Computed values

formula, symmetry, system, functional, remark, result
Nb, Im-3m, "in shear on (112) along [11-1], other stresses relaxed", r2SCAN, the structure may change to another form before the highest stress; past the first instability in r2SCAN, shortest interatomic distance d(Nb–Nb) at the highest stress for pairs that were neighbours before straining 2.74 Å; d_max(Nb–Nb) at peak stress over the neighbour pairs of the undeformed lattice 3.66 Å
"Ti(OiPr)4 adsorbed on fluorinated bixbyite Y2O3(111), with 3.1 bridging F per nm²", -, "coverage 0.52 per nm², intact", ωB97M-V//r2SCAN+rVV10, not checked against measurements, "adsorption energy, defined as E(adsorbate/surface) − E(surface) − E(free adsorbate) -3.43 eV"
"GaAs(110), with one OH on each top Ga and one H on each top As", -, "recoil ejection of AsH from the surface, kick along the outward normal to the group AsH as a whole, which has 3 As-Ga bonds to the surface and whose As lies 2.08 Å below the highest atom, 1.35 nm² cell at 0 K, one trajectory after a recoil of 8.669 eV", r2SCAN molecular dynamics, -, restoring force on the AsH group at t = 11.8 fs 2.46 eV/Å; restoring force on the AsH group at t = 23.8 fs 3.34 eV/Å; restoring force on the AsH group at t = 35.8 fs 3.19 eV/Å; restoring force on the AsH group at t = 51.66 fs 2.36 eV/Å; restoring force on the AsH group at t = 69.79 fs 2.60 eV/Å; restoring force on the AsH group at t = 93.94 fs 1.10 eV/Å
amorphous In-Ga oxide (In:Ga = 1:5), -, "Ga atom (bonded to 4 O; 2.69 Å from the defect) at an O vacancy with two H 4.2 and 7.2 Å away (charge +2; as one H on metal and a hydroxyl; the missing O was bonded to 3 Ga; the metals nearest to the vacant site are Ga at 1.9 Å, Ga at 2.2 Å, Ga at 2.3 Å, Ga at 3.0 Å and Ga at 3.0 Å)", HSE06 on r2SCAN geometries, such values missed their lab check; a learned potential made the glass, ⁷¹Ga quadrupolar coupling constant C_Q 11.3 MHz
monoclinic HfO2, P21/c, "F on O's site next to Y on Hf's site, charge +1, spin 1/2, on the O site with 3 Hf at a mean 2.08 Å, about C1 symmetry, nucleus: F with 2 Hf at 2.11 to 2.26 Å and 1 Y at 2.23 Å, part of the defect, 2.82 Å from the atom with the most spin", HSE06, in a test radical the isotropic part was over 25% off the all-electron value, isotropic ¹⁹F hyperfine coupling constant 0.79 MHz; ¹⁹F axial hyperfine parameter (A∥ − a_iso)/2 4.64 MHz
MgO, -, "Sc on the Mg site paired with H at an interstitial site (Sc_Mg–H_i), charge +1, spin 1/2, about C3v symmetry, nucleus: Mg with 6 O at 2.08 to 2.11 Å, 3.38 Å from the atom with the most spin, mean of 3 alike", PBEsol on HSE06 geometries, this charge is never the stable one, CQ(²⁵Mg) -0.86 MHz; N↑ − N↓ in the atom's Voronoi cell 0.003 electrons
Rh_6/h-La2O3(0001) (bare), -, energetically preferred flat adsorption geometry, r2SCAN+rVV10, -, "minimum Rh–Rh distance within the cluster 2.49 Å; min. distance to a surface oxygen atom 2.05 Å; cluster net charge from Bader analysis -0.04 e; net spin magnetization of the cluster by Hirshfeld partitioning 7.5 Bohr magnetons; cluster–support adhesion energy, E_adh (gas-phase cluster fixed in the adsorbed geometry as reference, positive for binding) 7.98 eV"
non-crystalline In–Ga–Zn oxide with [In]:[Ga]:[Zn] = 1:3:6, -, "O atom (neighbours Ga at 1.90 Å (which has 4 O), Zn at 2.02 Å (4 O), In at 2.10 Å (5 O), Zn at 2.41 Å (5 O); 2.47 Å from the defect) at an O vacancy (charge 0; the missing O was bonded to 1 In, 1 Ga and 2 Zn; nearest metals Zn at 1.6 Å, Zn at 1.7 Å, In at 2.2 Å, Ga at 2.4 Å and Zn at 2.8 Å)", r2SCAN ΔSCF, not checked against measurements; a learned potential made the glass, "O 1s chemical shift in binding energy, referenced to the average of all O sites in the defect-free film -0.14 eV"